Simulation summary

formula  system  method  remark  result
Cu→Al substitution (Cu in place of Al) at the Σ3 (111)[1-10] symmetric tilt GB in CsCl-structure IrAl  one solute per 0.62 nm² of boundary area  GGA-PBEsol  not checked against measurements; the fracture surfaces are metastable  solute-induced change in the work of separation per solute atom in the Rice-Wang model, solute staying where cleavage leaves it (negative = embrittling) 0.28 eV
Si at the coincidence interface of Cu(111) with Si-terminated 3C-SiC(111)  one solute per 0.72 nm² of interface, lattice-matched at 13:9 surface cells with a 13.9° twist, mismatch strain of -1.4% and -1.4% taken up by SiC  RPBE  the same calculation in r2SCAN missed its lab check; an idealized interface, with no sites tried inside the SiC; the conductor would break within itself first  Rice-Wang strengthening energy per solute atom (positive = strengthening, negative = embrittling), solute remaining on the Cu surface 0.04 eV
manganese segregated at the Cu(111)∥N-terminated wz-AlN(000-1) coincidence interface  one solute per 0.72 nm² of interface, lattice-matched at 13:9 surface cells with a 13.9° twist, mismatch strain of -2.2% and -2.2% taken up by AlN  RPBE  the same calculation in r2SCAN missed its lab check; an idealized interface, with no sites tried inside the AlN; the fracture surfaces are metastable; the conductor would break within itself first  Rice-Wang strengthening energy per solute atom (positive = strengthening, negative = embrittling), solute remaining on the Cu surface 0.55 eV
Zr at the Σ9 (221)[1-10] symmetric tilt grain boundary in bcc Mo  one solute atom per 0.89 nm²  r²SCAN  only its sign was checked against measurements  Rice-Wang change in work of separation per solute atom, solute at its most stable site on either fracture surface (negative if embrittling) 0.23 eV; change in work of separation per unit area (solute at its most stable site on either fracture surface) 0.04 J m⁻²
S substituting for Ni at the Σ3 (111)[1-10] symmetric tilt grain boundary in CsCl-type NiAl  one solute atom per 0.57 nm²  GGA-PBEsol  not checked against measurements  Rice-Wang change in work of separation per solute atom, solute at its most stable site on either fracture surface (negative if embrittling) -3.06 eV
hcp-Ru STGB (20-21)[1-210] with Ta solute  one solute per 0.72 nm² of boundary area  RPBE  only its sign in r2SCAN was checked against measurements  Rice-Wang change in work of separation per solute atom, solute at its most stable site on either fracture surface (negative if embrittling) 0.10 eV
Cl at the Σ7 (321)[-111] symmetric tilt grain boundary in fcc Cu  one solute atom per 0.96 nm²  RPBE  only its sign in r2SCAN was checked against measurements  solute-induced change in the work of separation per solute atom in the Rice-Wang model, solute staying where cleavage leaves it (negative = embrittling) -2.46 eV
S substituting for Ti at the coincidence interface of C54 TiSi2(001) with two sheets of graphene  one solute atom per 0.59 nm², matched at 1:4 surface cells, rotated by 0.1°, graphene strained by -2.8% and -3.4%, with a the shortest axis and c the longest  RPBE+D4  the same calculation in r2SCAN missed its lab check; an idealized interface, with no sites tried inside the graphene  free-surface minus interface segregation energy per solute atom (Rice-Wang, negative = embrittling), with the solute on the TiSi2 fracture surface -0.58 eV
Si at the coincidence interface of Mo(110) with O-terminated α-quartz SiO2(0001)  one solute atom per 1.19 nm², matched at 17:6 surface cells, rotated by 4.7°, SiO2 strained by -0.9% and -4.3%  RPBE  the same calculation in r2SCAN missed its lab check; an idealized interface, with no sites tried inside the SiO2; the partner has distorted; the conductor would break within itself first; the fracture surfaces are metastable; the bare oxygen-rich face may have a lower form  Rice-Wang strengthening energy per solute atom (positive = strengthening, negative = embrittling), solute remaining on the Mo surface -0.59 eV
fcc Ir Σ9 (114)[1-10] symmetrical tilt grain boundary with Cl impurity  one solute per 1.25 nm² of boundary area  GGA-PBEsol  only its sign in r2SCAN was checked against measurements; the parted cell's thin grains changed as it relaxed  solute-induced change in the work of separation per solute atom in the Rice-Wang model, solute staying where cleavage leaves it (negative = embrittling) -2.36 eV
C substituting for Si at the coincidence interface of B20 CoSi(001) with N-terminated TiN(111)  one solute atom per 1.15 nm², matched at 6:15 surface cells, rotated by 0°, TiN strained by 1.5% and -2.4%  GGA-PBEsol  the same calculation in r2SCAN missed its lab check; an idealized interface, with no sites tried inside the TiN; the interface was relaxed in a higher electronic state  free-surface minus interface segregation energy per solute atom (Rice-Wang, negative = embrittling), with the solute on the TiN fracture surface 1.61 eV
interstitial O at the coincidence interface of C54 TiSi2(001) with Ru(0001)  1 solute atom per 0.79 nm², 1:3 surface cell match, 29.9° rotation, Ru strained by 2% and 1.4%, a < b < c setting  RPBE  the same calculation in r2SCAN missed its lab check; an idealized interface, with no sites tried inside the Ru; the conductor would break within itself first  free-surface minus interface segregation energy per solute atom (Rice-Wang, negative = embrittling), with the solute on the TiSi2 fracture surface -2.45 eV
interfacial Ni in the Cu(111)/Si3N4(0001) coincidence interface (beta polymorph of Si3N4)  one solute per 0.50 nm² of interface, lattice-matched at 9:1 surface cells with a 0° twist, mismatch strain of -0.3% and -0.3% taken up by Si3N4  RPBE  the same calculation in r2SCAN missed its lab check; an idealized interface, with no sites tried inside the Si3N4; the conductor would break within itself first; the fracture surfaces are metastable  Rice-Wang strengthening energy per solute atom (positive = strengthening, negative = embrittling), solute remaining on the Cu surface 0.21 eV
Cu replacing Al at the coincidence interface of NiAl(110) with O-terminated α-quartz SiO2(0001)  one solute per 1.74 nm² of interface, lattice-matched at 15:8 surface cells with a 30° twist, mismatch strain of 2.9% and 0.8% taken up by SiO2  RPBE  the same calculation in r2SCAN missed its lab check; an idealized interface, with no sites tried inside the SiO2; the partner has distorted; the conductor would break within itself first; the fracture surfaces are metastable; the bare oxygen-rich face may have a lower form  free-surface minus interface segregation energy per solute atom (Rice-Wang, negative = embrittling), with the solute on the NiAl fracture surface -0.79 eV
Si_Al substitution at the CSL Σ3 (112)[1-10] symmetric tilt boundary in Al3Sc with the L1_2 structure  one solute per 1.64 nm² of boundary area  r²SCAN  not checked against measurements; the host has moments that may be an artifact; the cut leaves faces that lie above the crystal's plain ones  solute-induced change in the work of separation per solute atom in the Rice-Wang model, solute staying where cleavage leaves it (negative = embrittling) -0.15 eV; change in work of separation per area, solute retained at the site exposed by cleavage -0.01 J m⁻²; surface binding energy of the solute with respect to a substitutional site in bulk Al3Sc, solute left in place on cleavage, negative for binding -0.81 eV
S substituting for Al at the coincidence interface of RuAl(110) with Ta-terminated WC-type TaN(0001)  one solute atom per 1.51 nm², matched at 6:10 surface cells, rotated by 24.7°, TaN strained by 1.6% and -0.5%  RPBE  the same calculation in r2SCAN missed its lab check; an idealized interface, with no sites tried inside the TaN; the conductor would break within itself first  free-surface minus interface segregation energy per solute atom (Rice-Wang, negative = embrittling), with the solute on the RuAl fracture surface -0.36 eV